{"formula": "Co₂Cu₄AgMg", "sg": "Pmm2", "case": "in the Co₂Cu₄AgAl lattice", "xc": "r2SCAN", "density of states within about 0.2 eV of the Fermi energy [states/eV per atom]": 0.398, "spin polarization near EF [%]": -34.75, "maximum local spin moment [Bohr magnetons]": 1.751}
{"formula": "delafossite silver indium oxide", "case": "biaxially strained by -3% in the (11-20) plane, cell otherwise fixed", "xc": "PET-OMAD-S+D3(BJ) (machine-learned potential)", "strain-induced change in total energy [meV per atom]": 30.38, "average of the two in-plane principal stresses (tension taken as positive) [GPa]": -12.19}